DFT results

r²SCAN+rVV10 run on freestanding ZrO2 membrane with (111) faces and 5 cation layers, derived from the centrosymmetric Pbcn polymorph, Miller indices referred to a 5.0 × 5.6 × 5.2 Å cell, 1 HF adsorbed per 48 Å² surface cell on each side (remark: not checked against measurements; the Pbcn crystal isn't quite a minimum; it may have no barrier to the lower form; sensitive to the arrangement of H; only metastable; the k-mesh can miss a band edge) finished: IP (average of both sides) = 7.69 eV, mean of the top- and bottom-surface EAs = 2.89 eV, theoretical band gap (counting any surface states) = 4.80 eV
one-shot HSE06 on r²SCAN+rVV10 orbitals and geometries run on Pmn21-HfO2 (polar orthorhombic) as a freestanding (010) slab 5 cation layers thick, indexing cell: 3.4 × 5.1 × 3.8 Å, adsorbates: none (remark: this method missed its lab check; the k-mesh can miss a band edge) finished: bulk-referenced ionization potential on the side with the higher vacuum level = 9.19 eV, bulk-based ionization potential (IP) of the surface with lower E_vac = 8.53 eV
r²SCAN+rVV10 run on free-standing Hf0.5Zr0.5O2 slab (parent phase: polar orthorhombic Pca21, orientation: (001), cation layers: 8), polarization along c, alternating Hf and Zr planes, 1×2 supercell, 1 O²⁻ moved from the negative to the positive surface per 53 Å² cell (remark: the same calculation in HSE06 missed its lab check; the k-mesh can miss a band edge) finished: ionisation potential from the bulk valence band maximum at the positively polarised face = 7.49 eV, ionisation energy I from bulk Ev at the surface with negative bound charge = 7.91 eV